Calculated properties

At the rVV10 level, N at the C position (N_C) in Nb2CSe2 [P-3m1] (25% N substitution) shows an electronic DOS in a window of about ±0.4 eV centered on the Fermi energy of 0.273 states/eV per atom.